First-principles data

r²SCAN predicts that C_O in ZnO (zinc oxide) (net spin 3 μB at charge +1 and 2 μB at charge 0) (remark: one charge is never the lowest (negative U); from an extrapolated curve; such barriers missed their lab check, and real ones can be far lower) has a classical electron capture barrier at charge +1 from the configuration coordinate diagram of 0.01 eV. RPBE predicts that phosphorus substituted for silicon at the (101) twin boundary in MnP-structured NiSi (0.99 solute atoms per nm²) (remark: not checked against measurements; a lower structure may exist) has a ΔE_seg, most stable site, referenced to the like site in bulk NiSi (negative for binding) of -0.19 eV. r²SCAN+rVV10 predicts that HfS₂ (hafnium sulfide) [P3̄m1, no. 164] (1T polytype, in tension along [2-1-10], other stresses relaxed) (remark: past the first instability in r2SCAN+rVV10) has a transverse strain ε⊥ orthogonal to [011̄0] and the load under an applied tensile strain of 15% of -3.9 %, a transverse strain ε⊥ orthogonal to [011̄0] and the load under an applied tensile strain of 17.5% of -4.9 %, a transverse strain ε⊥ orthogonal to [011̄0] and the load under an applied tensile strain of 20% of -6.1 %, a transverse strain ε⊥ orthogonal to [011̄0] and the load under an applied tensile strain of 22.5% of -7.6 %, a transverse strain ε⊥ orthogonal to [011̄0] and the load under an applied tensile strain of 23.8% of -9.4 % and a transverse strain ε⊥ orthogonal to [011̄0] and the load under an applied tensile strain of 25% of -11.4 %. r²SCAN gives F_i defect in amorphous Ga-Zn oxide, cation ratio Ga:Zn = 1:2 (mean over sites) (remark: a learned potential made the glass; not checked against measurements; a lower hop is often missed; one hop doesn't show how mobile it is) a lowest barrier to a single site-to-site hop of F, q = -1 of 0.86 eV.